DFT results

With r²SCAN+rVV10, we obtain for the reaction O-H* + Al2Cl6 → O-Al2Cl5* + HCl (first ligand exchange) on hydroxylated α-Al₂O₃ (0001) with a bridging OH density of 15.3 nm⁻² (1.37 nm² supercell) (remark: other bonds change too) a zero-point correction to the reaction energy (from the separated reactants to the separated products) of -0.12 eV.
With r²SCAN on HSE06 geometries, we obtain for the complex formed by P substituting for Si and a Si vacancy in zinc blende silicon carbide (3C polytype, charge 0, spin 3/2, about Cs symmetry, nucleus: Si with 4 C at 1.84 to 1.90 Å, 1.84 Å from the atom with the most spin) (remark: the isotropic part lacks core polarization) an isotropic ²⁹Si hyperfine coupling a of 9.87 MHz and an axial ²⁹Si hyperfine coupling b (A∥ = a + 2b) of -0.14 MHz.
With r²SCAN ΔSCF on r²SCAN+rVV10 geometries, we obtain for an S atom (bonded to 2 H, and to Zr of the surface; donating an H bond to O) of intact adsorbed H2S on ZrO₂(1̄11) (monoclinic, hydroxylated, bridging OH at 4.5 nm⁻²) (adsorption density 0.75 nm⁻²) (remark: its lab check passed, but had no case like this; at best metastable, as a reacted form is lower) a core-level S 2p3/2 binding energy (from the vacuum level of the adsorbate-free surface, calibrated to one measured line) of 168.69 eV.
With HSEsol, we obtain for Tc on Zn's site in wurtzite ZnO [P63mc] (in its lowest form at each charge) (remark: the spin is unsure; not checked against measurements) a relaxation volume (charge +2, Fermi level at the valence band top) of 10.3 Å³, a relaxation volume (charge +2, Fermi level at the conduction band bottom) of 15.0 Å³, a slope of the formation energy with tensile biaxial strain in the (001) plane (charge +2, Fermi level at the valence band top) of -183 meV/%, a slope of the formation energy with tensile strain under uniaxial stress along [100] (charge +2, Fermi level at the valence band top, minimum over orientations) of -53 meV/% and a slope of the formation energy with tensile strain under uniaxial stress along [100] (charge +2, Fermi level at the valence band top, maximum over orientations) of -45 meV/%.
With DFT-r2SCAN, we obtain for the nitrogen–vacancy centre in carbon [No. 227] (in the energetically most favorable arrangement on its migration route) (remark: a rival form or path lies close; this method missed its lab check) a relaxation volume (charge -1, Fermi level at the valence band top) of 0.0 Å³ and a relaxation volume (charge -1, Fermi level at the conduction band bottom) of -0.9 Å³.
With r²SCAN+rVV10, we obtain for the ligand transfer F* + B(CH3)3 → CH3* + BF(CH3)2, which hands CH3 to a top Ga atom (originally bonded to 5 F) on fivefold-coordinated site on GaF₃(011̄2) (2.01 nm² surface cell) a Bader charge of the reacting Ga atom at the transition state of 2.06 e, a Bader charge of the reacting F atom at the transition state of -0.78 e, a Bader charge of the reacting B atom at the transition state of 2.05 e and a Bader charge of the reacting C atom at the transition state of -0.73 e.
With r²SCAN on HSE06 geometries, we obtain for Ni substituting for La in hexagonal lanthanum oxide (charge +1, spin 2, about Cs symmetry, nucleus: O with 1 Ni at 1.86 Å and 3 La at 2.52 to 2.67 Å, 1.86 Å from the atom with the most spin, mean of 2 alike) (remark: a lower, rearranged state exists; in a test radical the isotropic part was over 25% off the all-electron value) an isotropic ¹⁷O hyperfine coupling a of -17.0 MHz and an axial ¹⁷O hyperfine coupling b (A∥ = a + 2b) of 4.12 MHz.
With DFT-PBEsol, we obtain for the band of the symmetric Si-C stretch of CH3 bonded to Mo and Si (one mode per cell) at the reacting site before the step Cl* + SiMe3* → SiMe3Cl (earlier: SiMe3Cl dissociates at its bond to Cl) on bare Mo(110) (1.1 nm² cell) (remark: not checked against measurements) an infrared intensity (per cell, field normal to the surface) of 2.8 km/mol.
Calculations on the reaction Ta((CH3)3CN)(N(CH3)2)(NH)* + H* → Ta((CH3)3CN)(NH)* + HN(CH3)2* on N-terminated ε-TaN(10-11) with rev-vdW-DF2 (remark: this method missed its lab check; the saddle is only one stage's, and another may be higher; DFT didn't follow the whole path) yield an activation barrier from the separately adsorbed reactants of 2.47 eV.
Calculations on AlH(CH₃) adsorbed on the CH₃CH(CH₃)O-precovered Al-terminated Al₃Ti(110) surface (3.6 CH₃CH(CH₃)O/nm²) (surface cell area 1.4 nm²) with RPBE//rev-vdW-DF2 (remark: the same calculation in rev-vdW-DF2 missed its lab check on clean surfaces; the layer rearranges into a higher form than its reference, and a lower one may exist) yield a formation energy (against Al(s) and CH4(g)) of 0.39 eV and a change in adsorption energy from the clean surface (positive if weaker) of 0.23 eV.
With LAK on r²SCAN geometries, we obtain for an O atom (bonded to 1 Ga and 3 Zn; 3.75 Å from the defect) at interstitial H (charge +1; as a hydroxyl; nearest metals Zn at 2.4 Å, Ga at 2.5 Å, Zn at 2.6 Å, Zn at 2.6 Å and Zn at 2.8 Å) in amorphous oxide of Ga and Zn in the atomic ratio 1:5 (remark: such values missed their lab check; a learned potential made the glass; includes a lasting rearrangement of the glass; the sign means little, as η is near 1) a quadrupole coupling C_Q of ¹⁷O of 2.88 MHz.
With r²SCAN+rVV10//rev-vdW-DF2, we obtain for the reaction Ti(CH3)2Cp2* → Ti(cyclo[CCHCHCHCH])(CH3)2(Cp)* + H* on Si-terminated C54-TiSi2(111) precovered with 5.5 I per nm² (1.82 nm² cell) (remark: the same calculation in rev-vdW-DF2 missed its lab check on clean surfaces' barriers; the surface itself rearranges; the layer rearranges into a higher form than its reference, and a lower one may exist) an activation barrier from the adsorbed reactant of 1.40 eV and an energy of the transition state relative to the gas-phase reactant of 0.77 eV.
With rev-vdW-DF2, we obtain for the reaction NiCp(NO)* → Ni(cyclo[CCHCHCHCH])(NO)* + H* on Ni-terminated δ-Ni2Si(100) (axes b < a < c) precovered with 5.7 CH3 per nm² (surface cell area 1.05 nm²) (remark: this method missed its lab check on clean surfaces' barriers; the layer rearranges into a higher form than its reference, and a lower one may exist; it binds differently on the clean surface) an energy of the transition state less that on the clean surface, both relative to the gas of 1.83 eV.
With r²SCAN+rVV10, we obtain for wurtzite AlN co-doped with Mg (16.7% of cation sites) and Zr (16.7% of cation sites) ((0001) film, in-plane biaxial strain +3%, a single quasi-random Al₃₂Mg₈Zr₈N₄₈ configuration, best (lowest) unconstrained path found for reversing P in 48 f.u.) a volume per cation site (at the transition state) of 23.22 Å³, a c/a ratio (at the transition state) of 1.439 and a calculated band gap (at the transition state) of 2.08 eV.
With optB88-vdW//rev-vdW-DF2, we obtain for the reaction Cu(P(CH3)3)Cp(g) + 25/2 O3(g) → Cu(s) + P(CH3)3(g) + 5 CO2(g) + 25/2 O2(g) + 5/2 H2O(g) (remark: this method missed its lab check, putting depositions too far uphill) an electronic reaction energy of -43.86 eV, a reaction free energy with each gas at 1 bar (200 °C) of -48.69 eV, a reaction free energy with each gas at 1 bar (300 °C) of -49.75 eV and a reaction free energy with each gas at 1 bar (400 °C) of -50.77 eV.
With r²SCAN with HSE06 band edges, we obtain for Ce substituting for Hf in ordered Hf₀.₅Zr₀.₅O₂ [No. 2] (ordered alloy, elemental reference states for all atomic chemical potentials) (remark: not checked against measurements) a formation energy with Fermi level in mid gap of 1.12 eV and a most stable charge with Fermi level in mid gap of 0.00 e.
With DD-r²SCAN, we obtain for the complex formed by B substituting for Be and a Be vacancy in wurtzite beryllium oxide (most stable configuration of each charge state) (remark: not checked against measurements) a lowest principal value of the elastic dipole (positive if it expands the crystal) (charge +1, Fermi level at the valence band top) of -3.7 eV, a middle principal value of the elastic dipole (positive if it expands the crystal) (charge +1, Fermi level at the valence band top) of 0.3 eV and a highest principal value of the elastic dipole (positive if it expands the crystal) (charge +1, Fermi level at the valence band top) of 5.7 eV.
Calculations on a single Al adatom at an A step (with a square microfacet) of Mg(0001) with transition-state theory on PBEsol with r²SCAN+rVV10's prefactor (remark: the same calculation in r2SCAN+rVV10 missed its lab check on barriers; the adatom is metastable, as it's lower once it enters or rearranges the surface) yield a rate per path of hopping along the step's foot (25 °C) of 70000 s⁻¹, a rate per path of hopping along the step's foot (100 °C) of 2.7e+06 s⁻¹, a rate per path of hopping along the step's foot (250 °C) of 1.7e+08 s⁻¹ and a rate per path of hopping along the step's foot (400 °C) of 1.7e+09 s⁻¹.
Calculations on the band of the antisymmetric C-H stretch of CH3 bonded to Ir (2 modes per cell) at the reacting site before the step Me* → CH2* + H* (earlier: Me is adsorbed alone) on bare Ir(111) (1.0 nm² cell) with DFT-PBEsol yield a mean length of the stretching bonds of 1.102 Å.
Calculations on F-substituted rutile GeO₂(110) (initially bare, 2.8 O/nm² replaced, 2 F per O) (1.07 nm² surface cell) with r²SCAN+rVV10 (remark: sensitive to the slab's thickness) yield a number of broken back bonds in the cell of 0.
With HSE06 on r²SCAN geometries, we obtain for a Ga atom (bonded to 5 O at 1.86 to 2.13 Å) in amorphous oxide of Ga and Zn in the atomic ratio 5:1 (defect-free quenched configuration #6) (remark: such values missed their lab check; a learned potential made the glass) a quadrupole coupling C_Q of ⁷¹Ga of -20.4 MHz.
With DFT-HSE06, we obtain for In substituting for Al in ordered Ga₀.₇₅Al₀.₂₅P [No. 215] (ordered alloy) an only stable charge of 0.00 e.
With r²SCAN on HSE06 geometries, we obtain for the complex formed by S substituting for P and an In vacancy in indium phosphide (charge 0, spin 1, about Cs symmetry, nucleus: In with 4 P at 2.54 to 2.56 Å, 2.55 Å from the atom with the most spin, mean of 2 alike) (remark: the ground state is unsure; the isotropic part lacks core polarization; in a test radical the isotropic part was over 25% off the all-electron value) an isotropic ¹¹⁵In hyperfine coupling a of -47.8 MHz and an axial ¹¹⁵In hyperfine coupling b (A∥ = a + 2b) of -0.99 MHz.
Calculations on gaseous Hf(iPr)(NMe2)3 (name: tris(dimethylamido)(isopropyl)hafnium) with PBE0-D3(BJ)//ωB97X-D3(BJ) (remark: not checked against measurements) yield a vertical ionization energy of 7.20 eV and an adiabatic ionization energy of 6.76 eV.